DFT results

Crystal & Case & Method & Remark & Result \\
\hline
α-cristobalite SiO2(101) with 4.9 single silanols per nm² & reaction Zn-O-H* + Ti(OMe)4 → Zn-O-Ti(OMe)3* + MeOH (next cycle's ligand exchange; following O-H* + ZnMe2 → O-ZnMe* + CH4 and then O-ZnMe* + H2O → O-Zn(OH)* + CH4; the grafted Zn is bonded to one O and one OH of the surface), 1.63 nm² cell & RPBE//r2SCAN+rVV10 & not checked against measurements & ΔE_ads of the pre-reaction complex (negative when bound) -0.32 eV; ΔE_rxn (separated reactants → separated products) -0.06 eV; ΔE_rxn from separated reactants to products still adsorbed on the surface -0.10 eV; E_des of the gas-phase product 0.04 eV \\
Si(100)(2×1) with two Cl atoms per dimer (one on each Si) & etch step Cl2(g) → Cl (held as an anion, near the surface but with no covalent bond to it) + Cl (on the site's neighbour Si and the site's own Si), with the surface's Si-Si (the named bond) parted (the first reaction of Cl2 near the Si-Si back bond of (*Ge)(*Si)SiCl2; once the site has reacted with 1 Cl2; Ge in place of one of the site's Si neighbours), 1.18 nm² slab model & rev-vdW-DF2//r2SCAN+rVV10 & not checked against measurements; includes the strain of a crowded layer & ΔE_ads prior to reaction (< 0 when bound) -0.22 eV; product energy relative to the separated reactants 0.22 eV \\